Computed values

compound; system; functional; remark; result
MoO(PhEt) adsorbed on Mo(110); PhEt: ethylbenzene; rev-vdW-DF2; -; "shortest Mo-Mo bond length at the adsorbate/surface interface 2.43 Å; nearest surface Mo distance from adsorbate C 2.16 Å; nearest surface Mo distance from adsorbate O 2.10 Å; maximum C–C bond distance in the adsorbate 1.53 Å; d_Mo–C of the adsorbed species 2.40 Å; d_Mo–H of the adsorbed species 2.03 Å"
MoO2Cl2 adsorbed on the Mo/N-terminated (001) surface of β-Mo2N; -; rev-vdW-DF2; -; "shortest Mo-Mo bond length at the adsorbate/surface interface 2.71 Å; nearest surface Mo distance from adsorbate Cl 2.47 Å; nearest surface Mo distance from adsorbate O 1.98 Å; d_Mo–Cl of the adsorbed species 2.52 Å; length of the longest Mo-O bond within the adsorbed species 1.85 Å"
MoF4(ads) on Mo3Si(110) with Si termination; -; rev-vdW-DF2; a bond is so stretched that an adsorbate may be little more than its pieces; "shortest Mo-Mo bond length at the adsorbate/surface interface 2.31 Å; nearest surface Si distance from adsorbate Mo 2.79 Å; nearest surface Si distance from adsorbate F 1.68 Å; length of the longest Mo-F bond within the adsorbed species 2.23 Å"